| crystal | space group | system | method | remark | result | experiment |
|---|---|---|---|---|---|---|
| dehydrated amorphous SiO$_{2}$ surface exposing strained silicon atoms and bearing 1.4 free OH groups per square nanometer | - | C atom (bonded to H, O and C) of intact adsorbed MeCHO, adsorption density 0.69 nm⁻² | r2SCAN ΔSCF on r2SCAN+rVV10 geometries | not checked against measurements; one small patch, and a learned potential made the glass; the surface is metastable, as it has a lower form; at best metastable, as a reacted form is lower; less sure, as electrons probably drifted into a level that the hole pulls down | core-level C 1s binding-energy shift (relative to C bonded to H, O and C in gaseous MeCHO) 0.62 eV; final-state (screening) part of the C 1s shift (relative to C bonded to H, O and C in gaseous MeCHO) -2.24 eV | - |
| Al$_{2}$O$_{3}$ (amorphous, bare surface) | - | O atom (bonded to O and Al of the surface) of adsorbed atomic O, adsorption density 0.90 nm⁻² | PBEsol ΔSCF on r2SCAN+rVV10 geometries | not checked against measurements; one small patch, and a learned potential made the glass; less sure, as electrons probably drifted into a level that the hole pulls down | O 1s core-level shift with respect to O bound to 2 H atoms in gaseous H$_{2}$O -2.59 eV | - |
| amorphous Ga2O3 | - | O atom (bonded to 3 Ga at 1.83 to 1.92 Å), defect-free, quenched sample 2 | LAK on r2SCAN geometries | such values missed their lab check; a learned potential made the glass | C_Q(¹⁷O) 4.87 MHz | - |
| reaction AlI* → Al* + I* on Al-terminated θ-CuAl2(001) | - | - | rev-vdW-DF2 | - | stretched Al-I bond length in the TS geometry (bond breaking) 3.58 Å; transition-state imaginary-mode wavenumber with immobile slab atoms, sign dropped 22 cm-1; net Bader charge of the adsorbate at the transition state -0.49 e; E$_{ZPE}$(TS) − E$_{ZPE}$(IS) 0.00 eV | - |
| reaction Ru(dmbd)(CO)2* → Ru(dmbd)(CO)* + CO* on Al-terminated RuAl(100) | - | dmbd: 2,3-dimethylbutadiene | harmonic transition-state theory on rev-vdW-DF2 | this method missed its lab check on barriers | log10 k$_{fwd}$ (s⁻¹) at 200 °C 6.3; log10 k$_{fwd}$ (s⁻¹) at 300 °C 7.2; log10 k$_{fwd}$ (s⁻¹) at 400 °C 7.8; base-10 logarithm of the per-site reverse rate constant in s⁻¹ at 300 °C and unit coverages 5.7 | - |
| nitrided SiO2 on Si0.75Ge0.25(110) strained to Si | - | Si atom (bonded to 1 O at 1.64 Å and 3 Si at 2.33 to 2.36 Å; 1.0 Å into the Si0.75Ge0.25 from the interface) in a stack | HSE06 hybrid DFT | one small model of the interface | IAO-derived net atomic charge q(Si) in the ground state 0.53 e | - |
| freestanding (111)-oriented nonpolar Pbcn Hf$_{0.5}$Zr$_{0.5}$O$_{2}$ thin film with a thickness of 5 cation layers | - | orientation given for a 4.9 Å × 5.7 Å × 5.2 Å cell, alternating hafnium and zirconium planes, biaxial strain ε = +1.5%, bare surfaces | r2SCAN+rVV10 | not checked against measurements | avg. cation Bader charge, cation layer no. 1 from higher-vacuum-level surface 2.62 e; avg. cation Bader charge, cation layer no. 2 from higher-vacuum-level surface 2.68 e; avg. cation Bader charge, cation layer no. 3 from higher-vacuum-level surface 2.68 e; avg. cation Bader charge, cation layer no. 4 from higher-vacuum-level surface 2.68 e; avg. cation Bader charge, cation layer no. 5 from higher-vacuum-level surface 2.62 e | - |
| noncentrosymmetric orthorhombic Pca2₁ polymorph of Hf$_{0.5}$Zr$_{0.5}$O$_{2}$ | - | epitaxially strained to the (111) plane of the polar phase at -2% biaxial strain, in its own lowest-energy orientation, single Hf$_{16}$Zr$_{16}$O$_{64}$ SQS | DFT (PBEsol) | not checked against measurements | theoretical energy band gap 4.04 eV | - |
| pristine ruthenium (0001) substrate | - | surface Ru atom (bonded to 9 Ru, and to Si and Cl of the adsorbate; 0.2 Å above the adsorbate-free surface's top heavy atom; one of 3 alike) beside reacted Si2Cl6 (split into ClSi (on Ru), 3 × Cl (on Ru) and Cl2Si (on Ru)), adsorption density 0.99 nm⁻² | r2SCAN+rVV10 | other products may be lower | shortest Ru–Ru bond 2.66 Å; largest bond length d(Ru–Ru) 2.75 Å; Ru(surface)-Si(adsorbate) bond distance 2.45 Å; Ru(surface)-Cl(adsorbate) bond distance 2.47 Å | - |
| Ta(CO)$_{4}$ on N-terminated ε-TaN(10$\bar{1}$1) | - | - | r2SCAN+rVV10//rev-vdW-DF2 | the same calculation in rev-vdW-DF2 missed its lab check | formation energy referenced to solid Ta and gas-phase CH$_{4}$, H$_{2}$O and H$_{2}$ 4.23 eV | - |
| indium gallium zinc oxide (ZnInGaO$_{4}$) | #160 | beryllium substituting for indium | HSE06 hybrid DFT | - | nearest-neighbour Be–O distance, charge state -1 1.65 Å; Be off-site displacement, q = -1 0.80 Å | - |
| Bi-doped monoclinic ZrO$_{2}$ (P21/c) with Bi on 12.5% of cation sites and charge-compensating vacancies on 3.12% of O sites | - | cell and ions relaxed to zero stress, single Zr$_{28}$Bi$_{4}$O$_{62}$ SQS cell | r2SCAN meta-GGA | not checked against measurements | direction-averaged optical permittivity 4.97 | - |
| the gas-phase ion-pair formation e⁻ + GaF2 → GaF⁺ + F⁻ + e⁻ | - | - | PBE0-D3(BJ)//ωB97X-D3(BJ) | not checked against measurements | thermochemical threshold at 0 K 10.15 eV | - |
| noncentrosymmetric orthorhombic Pca2₁ polymorph of HfO$_{2}$ | - | (111) layer strained biaxially by -1%, no domain walls, long axis as 1 and polarization direction as 3, fluorite taken as the nonpolar reference | r2SCAN meta-GGA | not checked against measurements | C$_{44}$ 100 GPa; C$_{55}$ 101 GPa; C$_{66}$ 144 GPa | - |
| hafnon (hafnium silicate) | - | phosphorus substituting for silicon, charge 0, spin 1/2, about C2 symmetry, nucleus: Si with 4 O at 1.62 to 1.63 Å, 5.5 Å from the atom with the most spin, mean of 2 alike | DD-PBE0 on HSE06 geometries | this charge is never the stable one; the isotropic part lacks core polarization | isotropic hyperfine interaction with the ²⁹Si nucleus -1.50 MHz; ²⁹Si dipolar hyperfine coupling T (A∥ = a$_{iso}$ + 2T) -0.20 MHz | - |
| bare Cu(100) | - | reaction BuSH → SBu* + H* (by S-H scission; BuSH = butanethiol), 1.01 nm² cell, gas at 10 Pa | transition-state theory on rev-vdW-DF2//r2SCAN+rVV10 | this method missed its lab check on sticking probabilities; assumes that the H is carried off | log10 of the site-normalised net rate (s⁻¹) at 150 °C, parallel reactions not considered 4.4; log10 of the site-normalised net rate (s⁻¹) at 250 °C, parallel reactions not considered 4.4; log10 of the site-normalised net rate (s⁻¹) at 350 °C, parallel reactions not considered 4.3; log10 of the site-normalised net rate (s⁻¹) at 450 °C, parallel reactions not considered 4.1 | - |
| 0°-aligned WS$_{2}$ bilayer undergoing interlayer slip from AbA-BcB to AbA-CaC stacking | - | vertical pressure P$_{z}$ = 4 GPa, site labels in bottom-up order, uppercase anions | optB86b-vdW | not checked against measurements; sensitive to the choice of valence shells | interlayer slip barrier 37.15 meV per unit cell; sliding energy barrier per unit area 4.273 meV/Å²; peak shear stress between the layers 1173 MPa | - |
| SiBrI$_{3}$ adsorbed on the Si-terminated (112) surface of tetragonal MoSi$_{2}$ | - | - | rev-vdW-DF2 | this method missed its lab check on binding energies | adsorption free energy in the harmonic approximation at 200 °C and 10 Pa 0.51 eV; adsorption free energy in the harmonic approximation at 300 °C and 10 Pa 0.77 eV; adsorption free energy in the harmonic approximation at 400 °C and 10 Pa 1.04 eV | - |
| CHCHC adsorbed on the Rh (211) facet | - | - | rev-vdW-DF2 | - | Bader net charge Q$_{ads}$ -0.47 e; adsorption-induced work function shift Δφ for a surface area of 1.07 nm² per adsorbate -0.29 eV; maximum harmonic vibrational wavenumber of the adsorbate 3011 cm-1 | - |
| NiSi2 | Fm-3m | randomly placed Si vacancies, 12.1 per 100 lattice sites, or 18% of the Si sites | r2SCAN on PBEsol geometries | not fully relaxed | electronic density of states at the Fermi energy, N(E$_{F}$) 0.29 states/(eV atom) | - |
| pentatitanium trisilicide (Ti$_{5}$Si$_{3}$) | #193 | neutral titanium vacancy, chemical potentials bounded by the elemental phases or spontaneous vacancy formation, competing compounds not considered | RPBE on r2SCAN geometries | not checked against measurements | formation energy in the Ti-rich limit 2.67 eV; formation energy in the Si-rich limit 1.47 eV | - |
| gas-phase dissociative electron attachment e⁻ + SiI(NMe2)2 → SiI(NMe2) + NMe2⁻ | - | - | B2GP-PLYP-D3(BJ)//ωB97X-D3(BJ) | not checked against measurements | thermochemical threshold at 0 K 1.59 eV | - |
| 3C-silicon carbide | #216 | strontium substituting for carbon, q = +4, defect density 1×10²⁰ cm⁻³, RTA at 300 K, without phonon-carrier scattering | HSE06 (partly with r2SCAN force constants) + T-matrix and Boltzmann transport | the same calculation in r2SCAN missed its lab check on dopants that give free carriers; the defect's scattering is probably a little low; from a small supercell, whose images affect the defect strongly; rough, as an atom is too loosely held to be harmonic | frequency below which phonons carry 50% of the heat 4.2 THz; cutoff phonon mean free path for 50% accumulation of κ$_{lat}$ 370 nm | - |
| W(110) (clean) vs. a-SiO$_{2}$ (4.1 OH nm⁻²) | - | initial uptake of HfCl4 after the inhibitor benzaldehyde (100 Pa; a layer with a one-molecule gap in each cell wherever it stays), gas-phase precursor at a pressure of 10 Pa | transition-state theory on r2SCAN+rVV10 (no better than guessing on published processes) | this method missed its lab check on sticking probabilities; first steps on ideal surfaces, not a film's selectivity; one patch of a glass that a learned potential made; the slab has a lower form; this approach missed its lab check on selectivity; uptake on W(110) may be too high | log10 of the relative uptake rate on W(110) versus SiO$_{2}$ at 150 °C 0.0; log10 of the relative uptake rate on W(110) versus SiO$_{2}$ at 250 °C 0.0; log10 of the relative uptake rate on W(110) versus SiO$_{2}$ at 350 °C 0.0 | - |
| atomic carbon adsorbed on Si-terminated Mo$_{3}$Si(110) | - | - | r2SCAN+rVV10//rev-vdW-DF2 | the same calculation in rev-vdW-DF2 missed its lab check | ΔE$_{f}$ [CH$_{4}$(g)/H$_{2}$(g) reference] 2.68 eV | - |
| adsorbed C$_{2}$H$_{4}$ on Si-terminated NbSi$_{2}$(10$\bar{1}$2) | - | - | rev-vdW-DF2 | this method missed its lab check on binding energies | adsorption free energy in the harmonic approximation at 200 °C and 10 Pa 0.11 eV; adsorption free energy in the harmonic approximation at 300 °C and 10 Pa 0.37 eV; adsorption free energy in the harmonic approximation at 400 °C and 10 Pa 0.63 eV | - |
| gaseous CoCl3 | - | name: cobalt trichloride | r2SCAN-D4//ωB97X-D3(BJ) | not checked against measurements; not a one-electron transition, so may not be a spectrum's first strong band | anion VDE 4.13 eV | - |
| interstitial H near the interface of SiO2 on Si(110) | - | 7.5 Å into the Si from interface 2, bonded to 2 Si at charge +1, bonded to 1 Si at charge -1 | HISS | one site in one model; a metastable level in HSE06; the same calculation in HSE06 missed its lab check | trap energy E$_{T}$ − E$_{V}$ for the +1/0 transition, referenced to the Si valence band 1.23 eV; trap energy E$_{T}$ − E$_{V}$ for the 0/-1 transition, referenced to the Si valence band 0.89 eV | - |
| wurtzite gallium nitride | #186 | sulfur substituting for nitrogen | HSE06 + a hydrogenic model with r2SCAN's band mass | the host's gap may be too narrow; this method missed its lab check | charge-state transition level (+/0) referenced to the VBM 3.19 eV; donor ionization energy (+/0) 0.03 eV | GaN (P63mc): defect level below the conduction band = 59 meV (for S, donor, S on N site, near sulfide-treated surface), defect level below the conduction band = 48 meV (for S, donor, S-implanted and annealed, uncertainty 10 meV, temperature-dependent Hall) |
| interstitial In atom in a-SiO$_{2}$ with an OH:Si ratio of 1:6 | - | net charge +2, Fermi energy at midgap, cell average over ground-state sites | r2SCAN meta-GGA | not checked against measurements; the glass is a bond-switching model | solution energy relative to bulk In 2.91 eV; E$_{sol}$ vs. isolated In atom 0.52 eV | - |
| HfO2/SiO2 on Si0.75Ge0.25(001) strained to Si | - | Si atom (bonded to 4 O at 1.62 to 1.63 Å; 2.4 Å into the amorphous SiO2 from the Si0.75Ge0.25/SiO2 interface at the channel's lower face) in a stack | r2SCAN ΔSCF on HSE06 geometries | atoms' shifts narrowly missed their lab check; one small model of the interface; the alloy is an ordered stand-in; the frozen core made Si's shifts 12% too large in test molecules; includes this model's interface dipole | Si 2p binding energy shift relative to the average inside the Si$_{0.75}$Ge$_{0.25}$ layer 3.97 eV | - |
| gaseous Ru(CO)3(CNMe)⁻ | - | doublet, anion of: tricarbonyl(methyl isocyanide)ruthenium | ωB97X-D3(BJ) | - | highest Hirshfeld spin population among the CO ligands 0.24; Hirshfeld spin population on the methyl isocyanide ligand 0.10 | - |